{"formula": "tetragonal B2AsP", "sg": "I-42d", "xc": "hybrid DFT (HSE06)", "calculated smallest valence-to-conduction band separation at the same k-point [eV]": 2.05}
{"formula": "CdMnIn4O8", "sg": "F-43m", "xc": "r2SCAN+U", "shear modulus [GPa]": 51, "Young's modulus [GPa]": 137}